Calculated properties

Compound & Symmetry & Theory & Average electron effective mass [m0] \\
\hline
3C-GeC & - & PBEsol & 0.32 \\
orthorhombic Mg2Zn2TeSe3 & No. 42 & PBE & 0.14 \\